Calculated properties

rock-salt EuS, low: 30, high: 60, field: 5 | r²SCAN+U | T(ΔS_max) 12 K